DFT results

When Mo(CO)6 adsorbed on a full inhibitor layer of benzenethiol (bound by PhSH + OH* → C6H5S* + H2O; 2.7 per nm²), less one molecule per cell, on amorphous Al2O3 with 7.2 OH per nm² (1.11 nm² cell, gas at 10 Pa) is calculated with transition-state theory on ωB97M-V//r²SCAN+rVV10 (remark: not checked against measurements; a better pose may have been missed; one patch of a glass that a learned potential made; the slab has a lower form; with estimated vibrations), the log10 of the equilibrium fractional coverage by the intact molecule, ignoring reactions (250 °C) is -6.9.
We ran DFT (PBEsol) on ZrO$_2$:La (Pca2₁, 6.25% cation-site substitution, 1.56% of O sites vacant for charge balance) ((001) film, +3% biaxial strain, Zr$_{30}$La$_2$O$_{63}$ SQS cell, single domain, axis 1 = long axis, axis 3 ∥ P (fluorite reference)) (remark: not checked against measurements) and found that its piezoelectric constant d33,f of a clamped film (along its normal) is -9.06 pm/V.
When CO/CoSi$_2$(111) adlayer system with Si termination (1.12 nm² of surface per periodic cell) is calculated with r²SCAN+rVV10//rev-vdW-DF2 (remark: not checked against measurements), the mean adsorption energy per adsorbate (negative if bound) (12.6 per nm²) is -0.85 eV.
We ran B2GP-PLYP-D3(BJ)//ωB97X-D3(BJ) on gaseous Se2 (name: diselenium) (remark: the singlet is spin-contaminated, so the true gap is probably about twice this) and found that its electronic energy of the singlet relative to the triplet is 0.24 eV.
We ran CCSD(T)//ωB97X-D3(BJ) on gaseous ZnH(OMe) (name: hydrido(methoxo)zinc) (remark: not checked against measurements) and found that its vertical ionization energy is 9.86 eV and its adiabatic ionization energy is 9.50 eV.
We ran HSE06 hybrid DFT on a V_O–N complex near the a-Al$_2$O$_3$/bixbyite In$_2$O$_3$(001) interface (0.1 Å deep in a-Al$_2$O$_3$, measured from interface 1) (remark: one site in one model; a nearby site is lower; a lower state of another sort isn't counted; a lower structure may be missing; a lower electronic state wasn't relaxed; includes a wider rearrangement of the stack; not checked against measurements) and found that its passivation reaction energy (negative if exothermic) exchanging atoms with N2 molecules (Fermi level at mid-gap of bixbyite In2O3) is 1.17 eV and its passivation reaction energy (negative if exothermic) from NH3, releasing 3/2 H2 (Fermi level at mid-gap of bixbyite In2O3) is 2.28 eV.
When a C atom (in C2H6Si; bonded to 3 H and Si; one of 2 alike) of the adsorbed product of the step O-SiMe2(NMe2)* + H → O-SiMe2* + HNMe2 (earlier: SiMe2(NMe2)2 binds at O-H and loses NMe2 as HNMe2) on α-cristobalite SiO2(101) with 4.9 single silanols per nm² (coverage 0.61 per nm²) is calculated with HSE06 ΔSCF on r²SCAN+rVV10 geometries (remark: its lab check passed, but had no case like this; the product may have lower forms), the core-level C 1s binding energy (from the vacuum level of the adsorbate-free surface, calibrated to one measured line) is 290.03 eV.
When the gas-phase reaction OsO3 → OsO2 + O is calculated with a collision-limit estimate on ωB97M(2)//PBE0-D3(BJ) (remark: not checked against measurements), the log10 of an upper bound on the high-pressure rate constant in s⁻¹ (200 °C) is -49.3, the log10 of an upper bound on the high-pressure rate constant in s⁻¹ (300 °C) is -37.6 and the log10 of an upper bound on the high-pressure rate constant in s⁻¹ (400 °C) is -29.3.